1. Zr2Mg2SrO7 (Imm2): DFT (r2SCAN) electron effective mass m* 0.56 m_e
2. AgK2LiO2 (I4/mmm): DFT-PBEsol electron effective mass m* 1.01 m_e
3. Li3Sb (Immm): DFT (LDA) (remark: doubtful) electron effective mass m* 0.38 m_e
4. MgLi2SnSe3Te (Cm): mTASK electron effective mass m* 0.57 m_e
5. Al4PAsSb2 (I-4): r2SCAN+D3(BJ) electron effective mass m* 0.32 m_e
6. Sn3MgO4 (Pmm2): TASK electron effective mass m* 0.42 m_e
7. ZnCaBaSe3 (Cmcm): DFT-PBEsol electron effective mass m* 0.42 m_e
8. AuCuGa2Se4 (I-42m): HISS electron effective mass m* 0.10 m_e
9. CuAgAl2O4 (P-3m1), 2 + 2 superlattice: WC electron effective mass m* 1.00 m_e
10. InCd2PN4 (Pmn2_1): hybrid DFT (HSE06) electron effective mass m* 0.23 m_e
11. TaYN2O (Fmm2): DFT-PBEsol electron effective mass m* 0.43 m_e
12. GaAl3Rb4Si2Ge2 (Imm2): hybrid DFT (HSE06) (remark: doubtful) electron effective mass m* 0.26 m_e
13. BeCd4SeTe4 (I-4m2): SOGGA electron effective mass m* 0.09 m_e
14. TlCaSbBr5Cl (P1): DFT-PBEsol (remark: doubtful) electron effective mass m* 0.75 m_e
15. CaAg2GeCl6 (R3): DFT (r2SCAN) electron effective mass m* 1.53 m_e
16. Zn6Se5S (P31m): DFT-PBEsol electron effective mass m* 0.11 m_e